First-principles data

With HSE, we obtain for 2H-LiTaS<sub>2</sub> a theoretical band gap E<sub>g</sub> of 1.14 eV.
With r²SCAN+U+rVV10, we obtain for WMoF<sub>6</sub> [R-3] a net magnetization of 0.00 μ_B/atom.